Calculated properties

crystal, system, theory, remark, (-1/-2) charge transition level above the VBM of GaN [eV]
a Ga vacancy near the interface of HfO2 on GaN(0001), "3.5 Å into the GaN from interface 1, the Ga face, (0001), of GaN against HfO2, at a site bonded to 4 N", r2SCAN, one site in one model; a metastable level in HSE06; the same calculation in HSE06 missed its lab check, 1.05